Calculated properties

The (102) surface of AgZn2InS4 (I-42m) was studied in r2SCAN, where its ionization potential equals 5.92 eV. Pt$_5$Ge (C2/m) was studied in linear response in r2SCAN, where its EPC constant λ equals 0.33. Within r2SCAN, the (213) surface of NiIr$_3$ (I4/mmm) is found to have a WF of 5.09 eV. SrYScTe4 (Pnma) was studied in r2SCAN+rVV10, where its mass per unit volume equals 5.37 g/cc, its energy above the convex hull of competing phases equals 1 meV/atom and its cohesion energy equals 4.63 eV per atom. Within G0W0@r2SCAN, Cs$_5$Te$_3$ (I4/m) is found to have a G0W0 Fermi surface complexity factor for holes of 0.7, a G0W0 hole effective mass along the lightest direction of 6.42 m0, a m$_h$* (G0W0, heaviest direction) of 11.39 m0, an assured hole Fermi-surface complexity factor N$_v$*K* at the G₀W₀ level of 0.7 and an assured DOS mass m$_d$* for holes from G₀W₀ of 4.28 m0. Within r2SCAN, SrPd$_2$Ag$_3$ (P6/mmm) is found to have a bulk modulus K of 89 GPa. The (041) surface of Ba$_3$Ag$_3$Au$_2$ (Cmcm) was studied in r2SCAN (remark: perhaps lowered by a distortion), where its E$_{surf}$ equals 0.52 J/m². Within Boltzmann equation in r2SCAN, Cu$_4$TiTe$_4$ (P$\bar{4}$3m) (temperature: 300) is found to have an avg. lattice thermal conductivity (LTC) at 300 K with the r2SCAN meta-GGA of 5.03 W/(m·K), a smallest principal value of the lattice thermal conductivity tensor at 300 K from the Boltzmann transport equation with r²SCAN of 5.03 W/(m·K), a ratio of maximum to minimum directional lattice thermal conductivity at 300 K from the Boltzmann transport equation with the r2SCAN functional of 1.00, a mean phonon Γ/ω at 300 K (r2SCAN BTE) of 1.70 % and an off-diagonal fraction κ$_{OD}$/κ$_L$ at 300 K (BTE, r2SCAN) of 1.93 %. Within HSE06, MgSnP2 (I-42d) is found to have a lattice contribution to the a-axis thermal conductivity at 300 K (HSE06 + BTE) of 19.15 W/(m·K), a HSE06-BTE κ$_l$ ∥ b at 300 K of 19.15 W/(m·K), a component of the lattice thermal conductivity tensor along c at 300 K (DFT-HSE06, BTE) of 22.43 W/(m·K), a phonon mean free path at which the normalized cumulative κ$_L$ reaches 0.5 (BTE with HSE06, T = 300 K) of 263.2 nm, an average lattice thermal conductivity without isotope scattering at 300 K from the Boltzmann transport equation using HSE06 of 21.48 W/(m·K) and a proportion of heat-carrying phonon scattering due to 4-phonon interactions at 300 K (Peierls-Boltzmann equation, HSE06 hybrid functional) of 8.0 %. Within HSE06, LaInO (Cmcm) is found to have a total magnetic moment per atom of 0.00 Bohr magnetons per atom. Within r2SCAN, Mn$_3$CoSi$_4$ (R3) is found to have a mass per unit volume of 6.07 g/cc, an energy above the convex hull of competing phases of 47 meV/atom, a cohesion energy of 4.46 eV per atom and an electronic density of states at the Fermi level N(E$_F$) of 0.37 per eV per atom. BaSrZr$_2$O$_6$ (P4/mmm) was studied in r2SCANh, where its theoretical min. direct gap equals 4.96 eV, its theoretical band gap with SOC equals 4.63 eV, its mass per unit volume equals 5.78 g/cc and its energy above the convex hull of competing phases equals 24 meV/atom. HfTi2O (Cmmm) was studied in PBEsol, where its electrical resistivity of a square nanowire 8 nm wide at 300 K equals 26.9 μΩ cm. Cs$_2$Bi$_8$Se$_{13}$ (P2$_1$/m) was studied in r2SCAN+rVV10, where its total magnetic moment per atom equals 0.00 Bohr magnetons per atom. Within r2SCAN, SrCa$_2$Zn$_4$ (Immm) is found to have an electrical resistivity of a square nanowire 8 nm wide at 300 K (r2SCAN, with any SOC correction) of 29.1 μΩ cm, a τ$_{Drude}$ (300 K, r2SCAN, SOC-corrected where applicable) of 7.7 fs, a Ziman resistivity ρ$_e$-ph at T = 77 K (r²SCAN plus SOC correction, if any) of 5.74 μΩ cm, a plasma frequency (r2SCAN, with any SOC correction) of 4.73 eV, a temperature coefficient of the phonon-limited resistivity at 300 K (r2SCAN, with any spin-orbit correction) of 0.346 % per K and a resistivity anisotropy ρ$_{max}$/ρ$_{min}$ of 1.54. Within r2SCAN, the (111) surface of ZrTa$_3$B$_4$ (Pmm2) is found to have an E$_{surf}$ of 3.11 J/m².